At the r2SCAN+D3(BJ) level, LiAlPI(11-20) (space group #160) (6.3 Å slab) (remark: doubtful: it includes the strain energy of another functional's geometry) shows a surface energy of -0.18 J/m².
At the PET-OMAD-S (machine-learned potential) level, VGe2Sb(11-20) (space group #160) (5.5 Å slab) shows a surface energy of 0.77 J/m².